Computed values

According to SOGGA, rhombohedral In4AlAsSb4 [R3m, no. 160] has an energy of formation of 0.0 eV/atom. According to r²SCAN, rhombohedral Hg2Zn3Se4Te [R3m, no. 160] ((0001) plane strained biaxially by +0.5%) has a strain normal to the (0001) plane of -0.361 %. At the HSEsol level, Nb4ZnAlN2 [P-6m2] shows a calculated band gap of 0.0 eV. According to r²SCAN+D3(BJ)+SOC, HgMg2SSe2 [P3m1] has a mean electron mass of 0.14 m_e. At the r²SCAN level, trigonal HfV5C3N3 [P3m1, no. 156] shows a density of states within about 0.4 eV of the Fermi level of 0.488 states/eV per atom. According to r²SCAN, orthorhombic In4P3Sb [Amm2, no. 38] has a lowest optical phonon at the zone centre (negative if imaginary) of 37.56 cm⁻¹, a mean lattice thermal conductivity at 300 K of 16.75 W/(m K) and a mean lattice thermal conductivity at 300 K with a single isotope of each element of 16.82 W/(m K). At the GGA-PBEsol level, rhombohedral strontium orthovanadate [R-3m, no. 166] ((10-10) plane strained biaxially by +3%) shows a lowest optical phonon at the zone centre (negative if imaginary) of -85.19 cm⁻¹, a mean electronic relative permittivity of 3.853 and a long-wavelength refractive index (mean over directions) of 1.963. According to r²SCAN, tetragonal Ta2Hf5 [I4/mmm, no. 139] has a lattice constant a of 3.302 Å, a lattice constant c of 27.20 Å, a density of 14.04 g/cm³ and a mean distance to the nearest neighbour of 2.988 Å. At the GGA-PBEsol level, tetragonal HfPd2Al [I4/mmm, no. 139] shows a volume of 16 Å³/atom. At the SevenNet-0+D3(BJ) (machine-learned potential) level, tetragonal Mg2AgGaSe4 [I-42m, no. 121] ([100]–[001] shear strain: +1.12%) shows an energy relative to the unstrained cell of 0.201 meV/atom and a shear stress of 0.226 GPa. At the WC level, tetragonal NaLaYAg [P4mm, no. 99] (remark: doubtful: it includes the strain energy of another functional's geometry) shows an energy of formation of 0.0 eV/atom. At the HSE level, orthorhombic Sr2CdSb2 [Cmc21, no. 36] (uniaxial strain ε = -0.5% along [001]) shows a lowest optical phonon at the zone centre (negative if imaginary) of 52.28 cm⁻¹.